Simulation summary

1. Lu2ScAlO6 (R3), Hf at the Sc position (Hf(Sc)), substitution level 1/4: DFT (r2SCAN) ΔE_sub 1.74 eV
2. ZrRhGe (010) (Pnma), 6.0 Å slab: DFT (PBEsol) (remark: doubtful: the cells may differ in a second way, such as a distortion that only some of them made, so their differences needn't come from the stated change) DOS near E_F (about ±0.2 eV) 0.654 states/eV per atom